Computed values

Task: estimate the transition-state theory on HSE06-D3(BJ)//r²SCAN+rVV10 result for the reaction O-H* + HfCl4 → O-HfCl3* + HCl on aminated m-HfO2(001) (3.8 μ-NH2 and 3.8 μ-OH per nm²) (cell footprint 1.06 nm², gas pressure set to 10 Pa) (remark: r2SCAN+rVV10 missed its lab check on sticking probabilities; the slab has a lower form).
Answer: log10 of the site-normalised net rate (s⁻¹) at 150 °C, parallel reactions not considered 0.0, log10 of the site-normalised net rate (s⁻¹) at 250 °C, parallel reactions not considered 2.4, log10 of the site-normalised net rate (s⁻¹) at 350 °C, parallel reactions not considered 3.8 and log10 of the site-normalised net rate (s⁻¹) at 450 °C, parallel reactions not considered 4.0

Q: What does r²SCAN+rVV10 give for the reaction Mo(cht)(CO)3 → Mo(cht)(CO)2* + CO* (and then CO leaves to the gas; Mo(cht)(CO)3 = tricarbonyl(cycloheptatriene)molybdenum) at a full inhibitor layer of ethanol (bound by EtOH → C2H5O* + ½ H2; 6.7 per nm²) on TiN (100), bare (cell footprint 1.78 nm²) (remark: not checked against measurements; a higher saddle may lie on the way; from a constrained structure, not a true saddle)?
A: The ΔE‡ relative to the separated reactants is 1.82 eV and the shift of the transition-state energy by the inhibitor, inhibited less uninhibited surface, each at its best site is 2.87 eV.